{"formula": "wurtzite AlN alloyed with Mg and Ge at 25% and 25% of the cation sites, respectively", "case": "zero stress, one Al24Mg12Ge12N48 special quasirandom structure (SQS), single-domain", "xc": "DFT-LDA", "remark": "not checked against measurements", "stiffness tensor element c11 [GPa]": 328, "stiffness tensor element c12 [GPa]": 126, "stiffness tensor element c13 [GPa]": 101, "stiffness tensor element c33 [GPa]": 319, "stiffness tensor element c44 [GPa]": 95}